Simulation summary

formula & symmetry & system & theory & result & experimental value \\
\hline
Co5Si3 & Cmmm & - & SevenNet-l3i5 (machine-learned potential) & wavenumber of the lowest-lying optical phonon at the Brillouin zone centre (negative if imaginary) 35.77 cm-1 & - \\
Y$_2$ZnAl & P4/mmm & - & LDA & heat of formation -0.42 eV atom⁻¹ & - \\
CdSnAs$_2$ & Ama2 & +0.75% (001) biaxial strain & PET-MAD-S 1.6 (machine-learned potential) & E$_{strain}$ 0.580 meV per atom; half-trace of the in-plane stress tensor (compression negative) 0.434 GPa & - \\
H$_4$CuO$_2$F$_2$ & C2/m & - & LAK & highest spin moment of any atom 0.786 μ_B; median energy of optical transitions 13.84 eV & ordered moment 0.8 μB (for Cu, neutron diffraction) \\